Computed values

Pr4NS3Cl3 (space group P6_3mc) by r2SCAN meta-GGA → strongest Raman line 247 cm-1, strongest Raman line percent of area 13, strongest Raman line efficiency 170 ×10⁻⁹ per cm per sr, total Raman efficiency 1400 ×10⁻⁹ per cm per sr, mean electronic permittivity 5.28